{"formula": "ordered AgInSe0.5S1.5", "sg": "C2", "xc": "G0W0 from r2SCAN", "electron Fermi-surface complexity factor from one-shot GW": 0.9, "m_e* (G0W0, lightest direction) [m_0]": 0.14, "electron effective mass m* from one-shot GW along the axis of largest mass [m_0]": 0.16, "assured electron Fermi-surface complexity factor N_v*K* at the G₀W₀ level": 0.9, "assured electron density-of-states effective mass (G0W0) [m_0]": 0.14}